thermal atomic layer deposition of iridium on Ir(111) from Ir(hfac)(CO)2 followed by NH3 and then H2, doses: 10 Pa for 2 s then 100 Pa for 10 s then 100 Pa for 10 s, with 5 s purges, hfac: hexafluoroacetylacetonate | a mean-field microkinetic model on rev-vdW-DF2 (worse than guessing on published processes) (remark: this model missed its lab check; the model has no sink for the precursor's carbon, so any that stays limits growth; self-limited growth) | net Ir growth per cycle at 300 °C 3.2 atoms/nm² | net Ir growth per cycle at 400 °C 3.1 atoms/nm²